Computed values

We ran PET-OMAD-S (machine-learned potential) on IrCu (P4/mmm) (remark: without LO-TO splitting) and found that its highest Γ-point phonon frequency is 244 cm-1. Measurements on unstrained AuSn (NiAs type, P63/mmc) find a = 4.31, c = 5.5 Å (composition may deviate from nominal). Measurements on unstrained AuSn (δ, NiAs type, P63/mmc) find a density of 11.74 g/cm³. When delta-AuSn (P63/mmc, No. 194) ((11-20) biaxial strain, ε = +0.8%) is calculated with PBEsol, the a-axis length is 4.351 Å, the lattice parameter c is 5.579 Å, the ρ_calc is 11.57 g/cm^3, the mean nearest-neighbour distance is 2.825 Å, the d_min(Au–first shell) is 2.789 Å and the first-shell Au bond distance (max.) is 2.867 Å.